First-principles data

Formula	Space group	Case	Theory	Remark	Net spin moment of the cell [μB]	Largest spin moment on one atom [μB]
ordered ScIn0.5Al0.5O3	R3, No. 146	tin substituting for scandium (Sn_Sc) (site 2 of 2), 1 in 8	LDA	-	0.926	0.516
yttrium scandium tantalum oxide (YScTa2O8)	P2, No. 3	neutral interstitial yttrium (Y_i), 24-atom cell	PBE	-	1	0.346
CdZnSSe	P3m1	Cu substituting for Zn, 1 in 9	PBE	doubtful	0.487	0.112
beryllium chloride (BeCl2)	C2/c, No. 15	oxygen substituting for chlorine (O_Cl), 1 in 20	rev-vdW-DF2	doubtful: it relaxed to a cell whose proportions differ from the given one's by over 8%	1	0.546